Simulation summary

Formula, Case, Functional, Remark, N(adsorbate)-O(surface) bond distance [Å], Perpendicular height above the outermost heavy atom of the adsorbate-free substrate [Å]
clean monoclinic ZrO₂(-111) surface, "N atom (bonded to O of the surface) of reacted NF3 (split into NO (with O from the slab, with no bond to the surface) and 3 × F (on Zr)), adsorbed at a surface density of 0.75 × 10¹⁴ per cm²", r²SCAN+rVV10, other products may be lower, 1.09, 1.7